DFT results

r2SCAN-D4//ωB97X-D3(BJ) predicts that the splitting of ZrO(g) into atomic zirconium and atomic oxygen (remark: not checked against measurements; a ground state's spin is unsure; an atom's spin-orbit lowering may be too small) has a D_0 of 7.95 eV.
PBE0-D3(BJ)//ωB97X-D3(BJ) predicts that the loss of NH2 from SiF(NH2)3 to give SiF(NH2)2 in the gas phase (remark: not checked against measurements) has a D_0 of 4.69 eV.
CCSD(T)//ωB97X-D3(BJ) gives the gas-phase dissociation Mg(NEtMe)(OH) → Mg(OH) + NEtMe (remark: not checked against measurements) a D_0 of 3.01 eV.
B2GP-PLYP-D3(BJ)//ωB97X-D3(BJ) gives the gas-phase dissociation Ru(CO)4(SMe2) → Ru(CO)4 + Me2S (remark: not checked against measurements) a D_0 of 1.26 eV.
r2SCAN-D4//ωB97X-D3(BJ) predicts that the gas-phase dissociation IrMe2 → IrMe + CH3 (remark: not checked against measurements) has a D_0 of 2.60 eV.
ωB97M-V//ωB97X-D3(BJ) predicts that the loss of OH from HfO(OH) to give HfO in the gas phase (remark: not checked against measurements) has a D_0 of 4.60 eV.
ωB97M-V//ωB97X-D3(BJ) gives the gas-phase dissociation CH3C≡CH → C2H + CH3 (parent molecule: propyne) (remark: not checked against measurements) a D_0 of 5.58 eV.
ωB97M-V//ωB97X-D3(BJ) gives the gas-phase dissociation SiF3(NH2) → SiF3 + NH2 (remark: not checked against measurements) a D_0 of 5.15 eV.
ωB97M-V//ωB97X-D3(BJ) gives the vapor-phase elimination of atomic H from TiH3(SH) to give TiH2(SH) (remark: not checked against measurements) a D_0 of 2.23 eV.
CCSD(T)//ωB97X-D3(BJ) gives the gas-phase dissociation IrCl2Br2 → IrCl2Br + Br (remark: not checked against measurements; a ground state's spin is unsure) a D_0 of 1.68 eV.
r2SCAN-D4//ωB97X-D3(BJ) predicts that the loss of OCH2CF3 from SiCl3(OCH2CF3) to give SiCl3 in the gas phase (remark: not checked against measurements) has a D_0 of 4.66 eV.
CCSD(T)//ωB97X-D3(BJ) predicts that the vapor-phase elimination of atomic Cl from Si(CF3)Cl to give Si(CF3) (remark: not checked against measurements) has a D_0 of 4.45 eV.
CCSD(T)//ωB97X-D3(BJ) predicts that the loss of CF3 from Si(CF3)Cl3 to give SiCl3 in the gas phase (remark: not checked against measurements) has a D_0 of 3.67 eV.
B2GP-PLYP-D3(BJ)//ωB97X-D3(BJ) predicts that the gas-phase dissociation MoMe3 → MoMe2 + CH3 (remark: not checked against measurements) has a D_0 of 2.48 eV.
PBE0-D3(BJ)//ωB97X-D3(BJ) predicts that the loss of OH from Al(OH)2 to give Al(OH) in the gas phase (remark: not checked against measurements) has a D_0 of 3.36 eV.
B2GP-PLYP-D3(BJ)//ωB97X-D3(BJ) gives the gas-phase dissociation ZnCl(iPr-amd) → Zn(iPr-amd) + Cl (iPr-amd: N,N'-diisopropylacetamidinato) (remark: not checked against measurements) a D_0 of 4.66 eV.
r2SCAN-D4//ωB97X-D3(BJ) gives the vapor-phase elimination of atomic Cl from GeCl(OH) to give Ge(OH) (remark: not checked against measurements) a D_0 of 4.33 eV.
ωB97M-V//ωB97X-D3(BJ) gives the gas-phase dissociation GaMe2(acac) → GaMe2 + acac (acac: acetylacetonato) (remark: not checked against measurements) a D_0 of 4.67 eV.
B2GP-PLYP-D3(BJ)//ωB97X-D3(BJ) predicts that the vapor-phase elimination of atomic H from SiHF to give SiF (remark: not checked against measurements) has a D_0 of 3.05 eV.
CCSD(T)//ωB97X-D3(BJ) gives the vapor-phase elimination of atomic F from TaF5 to give TaF4 (remark: not checked against measurements) a D_0 of 6.01 eV.
ωB97M-V//ωB97X-D3(BJ) predicts that the gas-phase dissociation Mo(vinyl)F5 → MoF5 + C2H3 (remark: not checked against measurements) has a D_0 of 1.28 eV.
ωB97M-V//ωB97X-D3(BJ) gives the gas-phase dissociation AlH2(iBu) → AlH2 + iBu (remark: not checked against measurements) a D_0 of 3.40 eV.
r2SCAN-D4//ωB97X-D3(BJ) predicts that the loss of AsH3 from BCl2(AsH3) to give BCl2 in the gas phase (remark: not checked against measurements) has a D_0 of 0.46 eV.
CCSD(T)//ωB97X-D3(BJ) predicts that the gas-phase dissociation Co(EtCp) → Co + EtCp (remark: not checked against measurements) has a D_0 of 3.37 eV.
PBE0-D3(BJ)//ωB97X-D3(BJ) predicts that the gas-phase dissociation aniline → Ph + NH2 (remark: not checked against measurements) has a D_0 of 4.40 eV.
B2GP-PLYP-D3(BJ)//ωB97X-D3(BJ) gives the vapor-phase elimination of atomic H from BH3(NH3) to give BH2(NH3) (remark: not checked against measurements) a D_0 of 4.26 eV.
r2SCAN-D4//ωB97X-D3(BJ) gives the gas-phase dissociation TaCl4(NHMe) → TaCl3(NHMe) + Cl (remark: not checked against measurements) a D_0 of 3.98 eV.
ωB97M-V//ωB97X-D3(BJ) gives the gas-phase dissociation GeH2(OMe)2 → GeH(OMe)2 + H (remark: not checked against measurements) a D_0 of 3.48 eV.
B2GP-PLYP-D3(BJ)//ωB97X-D3(BJ) predicts that the gas-phase dissociation SeMe(iPr) → SeMe + iPr (remark: not checked against measurements) has a D_0 of 2.46 eV.
ωB97M-V//ωB97X-D3(BJ) gives the vapor-phase elimination of atomic Br from SbBr3 to give SbBr2 (remark: not checked against measurements) a D_0 of 2.64 eV.
PBE0-D3(BJ)//ωB97X-D3(BJ) predicts that the vapor-phase elimination of atomic Br from PHBr2 to give PHBr (remark: not checked against measurements) has a D_0 of 2.68 eV.
ωB97M-V//ωB97X-D3(BJ) predicts that the gas-phase dissociation Ta(SH) → Ta + SH (remark: not checked against measurements; a ground state's spin is unsure; an atom's spin-orbit lowering may be too small) has a D_0 of 3.19 eV.